DFT results

Formula & System & Functional & Remark & Intensity-weighted ⟨ν̃_harm⟩ [1/cm] \\
\hline
(101)-oriented alpha-cristobalite SiO$_2$ with 4.9 surface OCH$_3$ sites per nm² & band of the O-C stretch of CH3 bonded to O (mixed with the Si-O stretch of O bonded to C and Si; 8 modes per cell), 1.6 nm² cell & DFT-PBEsol & such values missed their lab check in r2SCAN+rVV10 & 1121 \\